Simulation summary

Within rev-vdW-DF2, AlClF(ads) → AlF(ads) + Cl(ads) on Al-terminated RuAl(100) (remark: this method missed its lab check) is found to have an activation energy from the adsorbed reactant of 0.39 eV. Al(C2H5)F(ads) → Al(C2H5)(ads) + F(ads) on Al-terminated Al3Ta(110) was studied in optB88-vdW//rev-vdW-DF2 (remark: the same calculation in rev-vdW-DF2 missed its lab check; the top lies below the separated reactants or products), where its activation energy from the adsorbed reactant equals 0.58 eV. the reaction CH* → C* + H* on N-terminated ε-TaN(10-11) was studied in optB88-vdW//rev-vdW-DF2 (remark: the same calculation in rev-vdW-DF2 missed its lab check), where its activation energy from the adsorbed reactant equals 1.89 eV. the fragmentation of surface-bound Mo(PF3)4 into surface-bound Mo(PF3)3 and PF3 on the silicon-terminated (10-11) face of MoSi2 in its hexagonal form was studied in r²SCAN+rVV10//rev-vdW-DF2 (remark: the same calculation in rev-vdW-DF2 missed its lab check), where its activation energy from the adsorbed reactant equals 0.67 eV. Within r²SCAN+rVV10//rev-vdW-DF2, decomposition of adsorbed CH3C to adsorbed CH3 and adsorbed atomic carbon on the Ir(111) surface (remark: the same calculation in rev-vdW-DF2 missed its lab check) is found to have an activation energy from the adsorbed reactant of 1.77 eV. Within rev-vdW-DF2, the reaction Mo(NH2)(CO)3* → Mo(NH)(CO)3* + H* on Mo/N-terminated β-Mo2N(001) (remark: this method missed its lab check) is found to have an activation energy from the adsorbed reactant of 1.13 eV. Within r²SCAN+rVV10//rev-vdW-DF2, the reaction Ru(Cp)* → Ru(cyclo[CCHCHCHCH])* + H* on Ru(0001) (remark: the same calculation in rev-vdW-DF2 missed its lab check) is found to have an activation energy from the adsorbed reactant of 0.98 eV. Within optB88-vdW//rev-vdW-DF2, the reaction Al(CH3)* → Al* + CH3* on Al-terminated θ-CuAl2(001) (remark: the same calculation in rev-vdW-DF2 missed its lab check) is found to have an activation energy from the adsorbed reactant of 0.31 eV. the reaction SiFI3* → SiI3* + F* on Si-terminated C54-TiSi2(111) was studied in RPBE//rev-vdW-DF2 (remark: the path may rise further; only an estimate, as no saddle converged; further bonds break past the saddle; the reactant is unbound in this method, so this means little), where its activation energy from the adsorbed reactant equals 0.36 eV. CH3NH2* dissociation to CH2NH2* + H* at the (321) surface of molybdenum was studied in rev-vdW-DF2 (remark: this method missed its lab check), where its activation energy from the adsorbed reactant equals 0.63 eV and its transition-state energy relative to the gas-phase reactant equals -0.74 eV. Within rev-vdW-DF2, CCNH(a) → CCN(a) + H(a) on NiSi(111)-Ni/Si (remark: this method missed its lab check) is found to have an activation energy from the adsorbed reactant of 1.37 eV. the elementary step *HfNF → *HfF + *N on the Hf/N-terminated (100) facet of HfN was studied in RPBE//rev-vdW-DF2 (remark: the saddle has no imaginary mode on a rigid slab; the program warned about an electronic state), where its activation energy from the adsorbed reactant equals 2.98 eV. Within r²SCAN+rVV10//rev-vdW-DF2, the reaction SiH2Cl2* → SiHCl2* + H* on Ni-terminated δ-Ni2Si(100) (axes b < a < c) (remark: the same calculation in rev-vdW-DF2 missed its lab check; it probably has a faster way to split) is found to have an activation energy from the adsorbed reactant of 0.08 eV and a transition-state energy relative to the gas-phase reactant of -2.08 eV. the dissociation of Al(iPr-AMD)(CH3)2* into Al(CH3)2* and iPr-AMD* on the Al/Co-terminated CoAl(110) surface (iPr-amd: N,N'-diisopropylacetamidinate) was studied in rev-vdW-DF2 (remark: this method missed its lab check), where its activation energy from the adsorbed reactant equals 0.10 eV and its transition-state energy relative to the gas-phase reactant equals -1.26 eV. the splitting of surface-bound SiO into adsorbed oxygen and silicon atoms on Rh(211) was studied in optB88-vdW//rev-vdW-DF2 (remark: the same calculation in rev-vdW-DF2 missed its lab check), where its activation energy from the adsorbed reactant equals 1.29 eV and its transition-state energy relative to the gas-phase reactant equals -2.48 eV. SiHCl2(ads) → SiHCl(ads) + Cl(ads) on Si-terminated Mo5Si3(110) was studied in rev-vdW-DF2 (remark: this method missed its lab check), where its activation energy from the adsorbed reactant equals 0.85 eV.